[r²SCAN+U] Sr2Cu2Tc2O7 (space group P1): ΔHf = -2.00 eV per atom
[r²SCAN+U] ZrV₂O₅ (space group Pnma): ΔHf = -2.99 eV per atom
[r²SCAN+rVV10] In₄Bi₃Sb (space group P4̄3m): ΔHf = -0.08 eV per atom
[r2SCAN meta-GGA] MgB₄ (magnesium tetraboride) (space group Pnma): ΔHf = -0.17 eV per atom [lab value: formation enthalpy = -105.1 kJ/mol (298 K)]
[r2SCAN meta-GGA] Hf2Ti3Fe8Sb3 (space group Pm-3m): ΔHf = -0.12 eV per atom
[r²SCAN+rVV10] FeSc2TaS6 (space group P21/m): ΔHf = -1.53 eV per atom
[r²SCAN+U] Ni₂SiO₅ (space group P2₁/c): ΔHf = -1.65 eV per atom
[r²SCAN+U] NiV₂O₆ (nickel metavanadate) (space group P4₂/mnm): ΔHf = -2.01 eV per atom